First-principles data

At the DFT (r2SCAN) level, YPdSn$_3$ (I4mm, tetragonal) shows a 4d-projected local density of states at the Fermi level per eV per yttrium atom of 0.39, a 4d-projected local density of states at the Fermi level per eV per palladium atom of 0.12, a 5s-projected local density of states at the Fermi level per eV per tin atom of 0.060 and a 5p-projected local density of states at the Fermi level per eV per tin atom of 0.19. According to hybrid DFT (HSE06), CsNa$_2$SbBr$_6$ (R3, rhombohedral) has a calculated electronic band gap of 3.93 eV. At the DFT (r2SCAN) level, C$_4$H$_7$NO$_5$ (P2$_1$2$_1$2$_1$, orthorhombic) shows a non-SOC r2SCAN band gap of 4.87 eV. At the DFT (r2SCAN) level, Y$_6$Au$_2$N (P2$_1$/c, monoclinic) shows a number of electrons outside the atoms per formula unit of 0.64. At the DFT (r2SCAN) level, Pt$_4$GaAl$_3$ (R3, rhombohedral) shows a N(E$_F$) of 0.17 per eV per atom. At the r²SCAN+rVV10 level, EuRe$_2$O$_8$ (P$\bar{3}$m1, trigonal) shows a magnitude of the Re quadrupole coupling constant of 593 MHz and a highest ν$_{NQR}$(Re) of 178 MHz. According to DFT (r2SCAN), ScZn$_{11}$Al (C2/m, monoclinic) has a Re ε$_r$ at 633 nm wavelength of -1.3 and a dielectric loss factor ε″ at 633 nm wavelength of 43. At the r²SCAN+U level, TlUCl$_6$ (C2/m, monoclinic) shows an occupation n_3p per Cl atom of 5.2 and a chlorine 3p band centre (filled states only, valence band top at zero) of -1.38 eV.